First-principles data

[PET-MAD-S 1.6 (machine-learned potential)] ordered Hg₀.₂Zn₀.₈Se₀.₂Te₀.₈(010) surface (Cm), 8.6 Å thin film: surface energy = 0.30 J/m2
[HSE] CaGa₄(100) surface (I4/mmm), 8.6 Å thin film (remark: doubtful: it includes the strain energy of another functional's geometry): surface energy = 0.69 J/m2
[LDA] MgYAl(10-10) surface (P-62m), 6.3 Å thin film (remark: doubtful: it includes the strain energy of another functional's geometry): surface energy = 1.45 J/m2
[SevenNet-l3i5 (machine-learned potential)] MgPt₂Ni(100) surface (I4/mmm), 5.9 Å thin film: surface energy = 1.68 J/m2
[HSE12+SOC] VIr₅(100) surface (Cmmm), 5.7 Å thin film (remark: doubtful: it includes the strain energy of another functional's geometry): surface energy = 3.66 J/m2
[r²SCAN] Na₂ZnSiSe₄(100) surface (I-4), 6.7 Å thin film (remark: doubtful: it includes the strain energy of another functional's geometry): surface energy = 0.29 J/m2
[HISS] Ti₂V₂C₃(010) surface (C2/m), 4.5 Å thin film (remark: doubtful: it includes the strain energy of another functional's geometry): surface energy = 3.72 J/m2
[GGA-PBEsol] UPt₂Sn(11-20) surface (P6₃/mmc), 6.2 Å thin film: surface energy = 1.44 J/m2
[GGA-PBEsol] CoNiB(010) surface (Fdd2), 6.9 Å thin film: surface energy = 2.65 J/m2
[HSE] Cs₂SCl₄Br₂(101) surface (I4/mmm), 11.9 Å thin film: surface energy = 0.06 J/m2
[GGA-PBEsol] MgAg₂SiTe₄(100) surface (I-42m), 12.6 Å thin film: surface energy = 0.42 J/m2
[r²SCAN] Fe8Si (I4/mmm), (101) surface, 9.3 Å film (remark: doubtful: this method may have relaxed the cell to another structure than the given one): surface energy = 2.58 J/m2
[PBEsol+SOC] rock-salt chromium nitride(001) surface, 4.1 Å thin film (remark: not the ground state): surface energy = 0.90 J/m2
[GGA-PBEsol] Zr₂PdAl₂(100) surface (P4/mbm), 9.7 Å thin film: surface energy = 2.01 J/m2
[GGA-PBEsol] CaLaPdAu (F-43m), (110) surface, 12.7 Å film: surface energy = 0.84 J/m2
[r²SCAN+D3(BJ)] copper indium sulfide (CuInS₂) (Pna2₁), (010) facet, 7.7 Å thin film: surface energy = 0.66 J/m2